We ran PBEsol on perovskite SrTiO3 with 2 Sr replaced by La and 2 Ti by Al in a supercell of 8 formula units (Cm (No. 8), single SQS cell at zero stress, a ≤ b ≤ c in the pseudocubic setting) (remark: the same calculation in PBEsol on the r2SCAN+rVV10 structure missed its lab check) and found that its a-axis high-frequency permittivity ε_∞ is 5.77, its electronic dielectric constant ε_∞ along b is 5.73 and its optical permittivity ε_∞ along c is 5.73.
We ran LDA on the rutile phase of TiO2 ((001) layer strained 25% of the way to a lattice match with WO2, symmetry I-4, ideal rutile parent-cell axes, a ≤ b) (remark: the same calculation in PBEsol on the r2SCAN+rVV10 structure missed its lab check; its symmetry isn't settled) and found that its a-axis high-frequency permittivity ε_∞ is 7.15, its electronic dielectric constant ε_∞ along b is 7.15 and its optical permittivity ε_∞ along c is 8.89.
We ran LDA on Be-doped anatase TiO2 with 1 Be substituting for Ti and 1 oxygen vacancy per 16 formula units (lowest-energy configuration found, zero stress, space group P1, axes of the ideal anatase cell with a ≤ b) (remark: the same calculation in PBEsol on the r2SCAN+rVV10 structure missed its lab check) and found that its a-axis high-frequency permittivity ε_∞ is 6.41, its electronic dielectric constant ε_∞ along b is 6.30 and its optical permittivity ε_∞ along c is 5.84.
We ran LDA on rutile TiO2 with 2 La_Ti and 1 V_O per 8-f.u. cell (lowest-energy config. found, fully strained (101) epi film on MoO2, SG P1, ideal rutile a, b, c axes) (remark: the same calculation in PBEsol on the r2SCAN+rVV10 structure missed its lab check; the rutile cell is probably only metastable; the rutile cell is partly reconstructed; for one orientation of the dopants) and found that its a-axis high-frequency permittivity ε_∞ is 5.14, its electronic dielectric constant ε_∞ along b is 5.15 and its optical permittivity ε_∞ along c is 5.52.
We ran LDA on anatase TiO2 with 6 Sn for Ti in 8 formula units (one quasi-random cell, stress-free, space group C2/m, the ideal anatase cell's axes a ≤ b) (remark: the same calculation in PBEsol on the r2SCAN+rVV10 structure missed its lab check) and found that its a-axis high-frequency permittivity ε_∞ is 4.55, its electronic dielectric constant ε_∞ along b is 4.48 and its optical permittivity ε_∞ along c is 4.57.
We ran LDA on Si-doped rutile TiO2 (1 Si replacing Ti in 8 formula units) (C2/m phase in a (001) film, misfit strain u_m = -2%, referred to ideal rutile axes a ≤ b) (remark: the same calculation in PBEsol on the r2SCAN+rVV10 structure missed its lab check) and found that its a-axis high-frequency permittivity ε_∞ is 6.99, its electronic dielectric constant ε_∞ along b is 6.99 and its optical permittivity ε_∞ along c is 8.02.
When perovskite (BaTiO3)_8 containing 7 substitutional Hf at Ti positions (single quasirandom supercell, fully relaxed at zero pressure, P4/m phase, pseudocubic lattice parameters a ≤ b ≤ c) is calculated with PBEsol (remark: the same calculation in PBEsol on the r2SCAN+rVV10 structure missed its lab check; its symmetry isn't settled), the a-axis high-frequency permittivity ε_∞ is 4.92, the electronic dielectric constant ε_∞ along b is 4.92 and the optical permittivity ε_∞ along c is 4.93.
We ran PBEsol on r²SCAN+rVV10 geometries on rutile TiO2 with 2 Al_Ti and 1 V_O per 16-f.u. cell (lowest arrangement found, (110) film at -2% biaxial strain, space group Fmm2, the ideal rutile cell's axes a ≤ b) (remark: this method missed its lab check; the rutile cell can't hold a distortion that may lower it; for one orientation of the dopants) and found that its a-axis high-frequency permittivity ε_∞ is 6.01, its electronic dielectric constant ε_∞ along b is 6.01 and its optical permittivity ε_∞ along c is 7.40.
We ran LDA on perovskite (SrTiO3)_8 containing 1 substitutional Sn at Ti positions (stress-free, space group R3, pseudocubic axes a ≤ b ≤ c) (remark: the same calculation in PBEsol on the r2SCAN+rVV10 structure missed its lab check) and found that its a-axis high-frequency permittivity ε_∞ is 5.90, its electronic dielectric constant ε_∞ along b is 5.90 and its optical permittivity ε_∞ along c is 5.90.
We ran LDA on Bi-doped anatase TiO2 with 2 Bi substituting for Ti and 1 oxygen vacancy per 12 formula units (lowest-energy configuration found, zero stress, space group P1, axes of the ideal anatase cell with a ≤ b) (remark: the same calculation in PBEsol on the r2SCAN+rVV10 structure missed its lab check; the anatase cell is partly reconstructed) and found that its a-axis high-frequency permittivity ε_∞ is 6.26, its electronic dielectric constant ε_∞ along b is 6.35 and its optical permittivity ε_∞ along c is 5.93.
When a perovskite SrTiO3/CaHfO3 (110) superlattice (1 and 1 cation planes in turn, stress-free, space group Ccc2, pseudocubic axes a ≤ b) is calculated with LDA (remark: the same calculation in PBEsol on the r2SCAN+rVV10 structure missed its lab check), the a-axis high-frequency permittivity ε_∞ is 5.04, the electronic dielectric constant ε_∞ along b is 5.04 and the optical permittivity ε_∞ along c is 4.80.
We ran PBEsol on r²SCAN+rVV10 geometries on anatase TiO2 with 1 Y for Ti and 1 interstitial H in 16 formula units (lowest arrangement found, stress-free, space group Pm, the ideal anatase cell's axes a ≤ b) (remark: this method missed its lab check) and found that its a-axis high-frequency permittivity ε_∞ is 6.38, its electronic dielectric constant ε_∞ along b is 6.50 and its optical permittivity ε_∞ along c is 5.95.
We ran PBEsol on the anatase modification of TiO2 ((100) film at +1% biaxial strain, space group Imma, the ideal anatase cell's axes) (remark: the same calculation in PBEsol on the r2SCAN+rVV10 structure missed its lab check) and found that its a-axis high-frequency permittivity ε_∞ is 6.96, its electronic dielectric constant ε_∞ along b is 6.74 and its optical permittivity ε_∞ along c is 6.28.
When perovskite BaTiO3 ((110) film at 0% biaxial strain, space group R3m, pseudocubic axes a ≤ b) is calculated with PBEsol (remark: the same calculation in PBEsol on the r2SCAN+rVV10 structure missed its lab check), the a-axis high-frequency permittivity ε_∞ is 5.97, the electronic dielectric constant ε_∞ along b is 5.97 and the optical permittivity ε_∞ along c is 5.98.
We ran PBEsol on r²SCAN+rVV10 geometries on the anatase modification of TiO2 ((001) film strained 50% of the way to the lattice of SrRuO3, space group I41/amd, the ideal anatase cell's axes a ≤ b) (remark: this method missed its lab check) and found that its a-axis high-frequency permittivity ε_∞ is 6.90, its electronic dielectric constant ε_∞ along b is 6.90 and its optical permittivity ε_∞ along c is 6.42.
We ran LDA on perovskite CaTiO3 with 1 Ti replaced by Ta and 1 O by N in a supercell of 8 formula units (lowest-energy configuration found, zero stress, space group P1, pseudocubic axes with a ≤ b ≤ c) (remark: the same calculation in PBEsol on the r2SCAN+rVV10 structure missed its lab check) and found that its a-axis high-frequency permittivity ε_∞ is 6.24, its electronic dielectric constant ε_∞ along b is 6.28 and its optical permittivity ε_∞ along c is 6.76.
When SrHfO3 perovskite (2 Sc_Hf + 1 O vacancy per 8 f.u.) (most stable configuration found, stress-free, Pm symmetry, pseudocubic setting (a ≤ b ≤ c)) is calculated with PBEsol (remark: the same calculation in PBEsol on the r2SCAN+rVV10 structure missed its lab check), the a-axis high-frequency permittivity ε_∞ is 4.36, the electronic dielectric constant ε_∞ along b is 4.39 and the optical permittivity ε_∞ along c is 4.40.
When a rutile TiO2/ZrO2 (100) superlattice (monoclinic Pc, 2:2 cation planes per period, zero-stress geometry, ideal rutile frame) is calculated with LDA (remark: the same calculation in PBEsol on the r2SCAN+rVV10 structure missed its lab check), the a-axis high-frequency permittivity ε_∞ is 5.87, the electronic dielectric constant ε_∞ along b is 5.97 and the optical permittivity ε_∞ along c is 6.31.
When LaAlO3 in its perovskite form ((001) film, 0% epitaxial strain, P-1 structure, pseudocubic cell with a ≤ b) is calculated with PBEsol (remark: the same calculation in PBEsol on the r2SCAN+rVV10 structure missed its lab check; its symmetry isn't settled), the a-axis high-frequency permittivity ε_∞ is 4.73, the electronic dielectric constant ε_∞ along b is 4.79 and the optical permittivity ε_∞ along c is 4.80.
When BaCeO3 in its perovskite form (space group Pnma, zero stress, pseudocubic axes with a ≤ b ≤ c) is calculated with PBEsol on r²SCAN+rVV10 geometries (remark: this method missed its lab check), the a-axis high-frequency permittivity ε_∞ is 5.41, the electronic dielectric constant ε_∞ along b is 5.46 and the optical permittivity ε_∞ along c is 5.46.
When rock-salt MgO with 8 Sr for Mg in 16 formula units (one quasi-random cell, stress-free, space group P1, pseudocubic axes a ≤ b ≤ c) is calculated with PBEsol on r²SCAN+rVV10 geometries (remark: this method missed its lab check), the a-axis high-frequency permittivity ε_∞ is 3.64, the electronic dielectric constant ε_∞ along b is 3.63 and the optical permittivity ε_∞ along c is 3.62.
We ran PBEsol on r²SCAN+rVV10 geometries on perovskite BaTiO3 with 1 Ti replaced by Al and 1 O by F in a supercell of 8 formula units (minimum-energy configuration among those sampled, fully optimized, Cm symmetry, a ≤ b ≤ c in pseudocubic notation) (remark: this method missed its lab check) and found that its a-axis high-frequency permittivity ε_∞ is 5.89, its electronic dielectric constant ε_∞ along b is 5.89 and its optical permittivity ε_∞ along c is 5.38.
When SrTiO3 in its perovskite form ((110) film at -2% biaxial strain, space group Imma, pseudocubic axes a ≤ b) is calculated with LDA (remark: the same calculation in PBEsol on the r2SCAN+rVV10 structure missed its lab check), the a-axis high-frequency permittivity ε_∞ is 6.38, the electronic dielectric constant ε_∞ along b is 6.38 and the optical permittivity ε_∞ along c is 6.33.
When a (110) superlattice of perovskite SrTiO3 and CaZrO3 (1 and 1 cation planes in turn, stress-free, space group Ccc2, pseudocubic axes a ≤ b) is calculated with LDA (remark: the same calculation in PBEsol on the r2SCAN+rVV10 structure missed its lab check), the a-axis high-frequency permittivity ε_∞ is 5.13, the electronic dielectric constant ε_∞ along b is 5.13 and the optical permittivity ε_∞ along c is 4.87.
When LaYbO3 in its perovskite form (space group Pnma, zero stress, pseudocubic axes with a ≤ b ≤ c) is calculated with PBEsol (remark: the same calculation in PBEsol on the r2SCAN+rVV10 structure missed its lab check), the a-axis high-frequency permittivity ε_∞ is 4.72, the electronic dielectric constant ε_∞ along b is 4.72 and the optical permittivity ε_∞ along c is 4.50.
When perovskite SrTiO3 with 1 Ba for Sr in 4 formula units ((001) film at +2% biaxial strain, space group Pmm2, pseudocubic axes a ≤ b) is calculated with PBEsol on r²SCAN+rVV10 geometries (remark: this method missed its lab check; functionals give different space groups; for one orientation of the dopants), the a-axis high-frequency permittivity ε_∞ is 5.65, the electronic dielectric constant ε_∞ along b is 5.65 and the optical permittivity ε_∞ along c is 6.13.
When perovskite (SrTiO3)_8 containing 4 substitutional Ba at Sr positions (one quasi-random cell, (001) film clamped to the lattice of LaNiO3, space group P42mc, pseudocubic axes a ≤ b) is calculated with LDA (remark: the same calculation in PBEsol on the r2SCAN+rVV10 structure missed its lab check; functionals give different forms of the perovskite cell; for one orientation of the dopants), the a-axis high-frequency permittivity ε_∞ is 6.05, the electronic dielectric constant ε_∞ along b is 6.05 and the optical permittivity ε_∞ along c is 5.12.
We ran LDA on SrZrO3 in its perovskite form (+3% biaxial strain in the (001) film plane, Pnma symmetry, axes of the pseudocubic cell with a ≤ b) (remark: the same calculation in PBEsol on the r2SCAN+rVV10 structure missed its lab check) and found that its a-axis high-frequency permittivity ε_∞ is 4.69, its electronic dielectric constant ε_∞ along b is 4.69 and its optical permittivity ε_∞ along c is 4.63.
We ran LDA on CaTiO3 in its perovskite form (film orientation: (111), biaxial strain: -2%, SG: P21/c, axes: pseudocubic, a ≤ b ≤ c) (remark: the same calculation in PBEsol on the r2SCAN+rVV10 structure missed its lab check) and found that its a-axis high-frequency permittivity ε_∞ is 6.29, its electronic dielectric constant ε_∞ along b is 6.27 and its optical permittivity ε_∞ along c is 6.27.
When perovskite SrTiO3 with 1 Sc and 1 Nb both substituting for Ti per 4 formula units (lowest-energy configuration found, zero stress, space group P1, pseudocubic axes with a ≤ b ≤ c) is calculated with PBEsol (remark: the same calculation in PBEsol on the r2SCAN+rVV10 structure missed its lab check), the a-axis high-frequency permittivity ε_∞ is 5.44, the electronic dielectric constant ε_∞ along b is 5.45 and the optical permittivity ε_∞ along c is 5.56.
We ran PBEsol on a rutile TiO2/GeO2 (100) superlattice (P2/m phase, 1/3 stacking of cation planes, no applied stress, in the undistorted rutile frame) (remark: the same calculation in PBEsol on the r2SCAN+rVV10 structure missed its lab check) and found that its a-axis high-frequency permittivity ε_∞ is 4.92, its electronic dielectric constant ε_∞ along b is 4.90 and its optical permittivity ε_∞ along c is 5.72.
We ran PBEsol on r²SCAN+rVV10 geometries on rutile TiO2 with 2 Sc for Ti and 1 O vacancy in 8 formula units (lowest arrangement found, (110) film at -2% biaxial strain, space group Imm2, the ideal rutile cell's axes a ≤ b) (remark: this method missed its lab check; for one orientation of the dopants) and found that its a-axis high-frequency permittivity ε_∞ is 5.57, its electronic dielectric constant ε_∞ along b is 5.57 and its optical permittivity ε_∞ along c is 6.24.